Computed values

Task: estimate the LDA on r2SCAN+rVV10 geometries result for a shorted capacitor of polar (Pca21) Hf0.5Zr0.5O2 (111) between Ru(0001) electrodes (6 cation planes thick, ordered alloy, hcp Ru strained to fit the film, abrupt single-domain model, polarization counted from cubic fluorite, polarized from bottom to top, with one added O atom just above cation plane 4 from the bottom (by its place in the cubic fluorite), one per 45 Å², neutral cell) (remark: not checked against measurements; the added atom left the layer that it was put in).
Answer: oxygen insertion energy referenced to O2 at 0 K, uncorrected -3.44 eV